Calculated properties

amorphous InGaZnO4 with an O vacancy, quenched at a rate of 270 K/ps, 168-atom cell, configuration 5 / HISS + transition-state theory with r2SCAN prefactors (remark: a learned potential made the glass; not checked against measurements; the highest saddle's energy is only estimated; corrected for the glass's own relaxation; a lower path may be missing) / log D (base 10, D in cm²/s) for the +2 charge state at 100 °C: -14.5 / log D (base 10, D in cm²/s) for the +2 charge state at 200 °C: -11.9 / log D (base 10, D in cm²/s) for the +2 charge state at 300 °C: -10.3 / log D (base 10, D in cm²/s) for the +2 charge state at 400 °C: -9.2
vacant O site in amorphous In–Ga–Zn oxide (In:Ga:Zn = 3:1:1), 168-atom cell, configuration 8 / HISS + transition-state theory with r2SCAN prefactors (remark: a learned potential made the glass; not checked against measurements) / log D (base 10, D in cm²/s) for the +2 charge state at 100 °C: -26.5 / log D (base 10, D in cm²/s) for the +2 charge state at 200 °C: -21.4 / log D (base 10, D in cm²/s) for the +2 charge state at 300 °C: -18.1 / log D (base 10, D in cm²/s) for the +2 charge state at 400 °C: -15.7
an O vacancy in amorphous In-Ga-Zn oxide (In:Ga:Zn = 1:2:1), 171-atom sample no. 2 / HISS + transition-state theory with r2SCAN prefactors (remark: a learned potential made the glass; not checked against measurements; corrected for the glass's own relaxation) / log D (base 10, D in cm²/s) for the +2 charge state at 100 °C: -21.0 / log D (base 10, D in cm²/s) for the +2 charge state at 200 °C: -16.9 / log D (base 10, D in cm²/s) for the +2 charge state at 300 °C: -14.4 / log D (base 10, D in cm²/s) for the +2 charge state at 400 °C: -12.6
H interstitial in amorphous In-Ga-O (In:Ga = 1:2), 180-atom cell, configuration 5 / DD-PBE0 + transition-state theory with r2SCAN prefactors (remark: a learned potential made the glass; the activation energy is too high, to judge by measurements) / log D (base 10, D in cm²/s) for the +1 charge state at 100 °C: -18.8 / log D (base 10, D in cm²/s) for the +1 charge state at 200 °C: -15.0 / log D (base 10, D in cm²/s) for the +1 charge state at 300 °C: -12.5 / log D (base 10, D in cm²/s) for the +1 charge state at 400 °C: -10.7
interstitial H in amorphous In-Ga-Zn oxide (In:Ga:Zn = 2:3:1), 174-atom sample no. 8 / HSE06 (relaxed in HSE06) + transition-state theory with r2SCAN prefactors (remark: a learned potential made the glass; the activation energy is too high, to judge by measurements) / log10 defect diffusivity (cm²/s), 300 °C, EF at conduction band minimum, trapping at q = -1: -12.9 / log10 defect diffusivity (cm²/s), 400 °C, EF at conduction band minimum, trapping at q = -1: -11.2
H interstitial in amorphous In-Ga-O (In:Ga = 2:1), 180-atom cell, configuration 8 / HSE06 (relaxed in HSE06) + transition-state theory with r2SCAN prefactors (remark: a learned potential made the glass; the activation energy is too high, to judge by measurements) / log D (base 10, D in cm²/s) for the +1 charge state at 100 °C: -19.4 / log D (base 10, D in cm²/s) for the +1 charge state at 200 °C: -15.6 / log D (base 10, D in cm²/s) for the +1 charge state at 300 °C: -13.1 / log D (base 10, D in cm²/s) for the +1 charge state at 400 °C: -11.3
vacant O site in amorphous In–Ga–Zn oxide (In:Ga:Zn = 1:3:6), 154-atom cell, configuration 8 / r2SCAN + transition-state theory (remark: a learned potential made the glass; not checked against measurements) / log10 defect diffusivity (cm²/s), 100 °C, EF at conduction band minimum, trapping at q = 0: -16.4 / log10 defect diffusivity (cm²/s), 200 °C, EF at conduction band minimum, trapping at q = 0: -13.4 / log10 defect diffusivity (cm²/s), 300 °C, EF at conduction band minimum, trapping at q = 0: -11.4 / log10 defect diffusivity (cm²/s), 400 °C, EF at conduction band minimum, trapping at q = 0: -9.9